Calculated properties

When [Sn(SO4)(H2O)3] dissolved in water (seesaw, singlet, ligand bound by 1 sulfuryl O; ligand, in any protonation state: sulfate) is calculated with B3LYP-D4/C-PCM with 12 explicit outer waters, the mean bond length from Sn to the ligand's sulfuryl O is 2.220 Å, the mean Sn–O(aqua) distance is 2.404 Å, the number of hydrogen bonds accepted from the solute by outer-shell water molecules is 3 and the hydrogen-bond number NHB (donor: outer waters, acceptor: solute) is 5.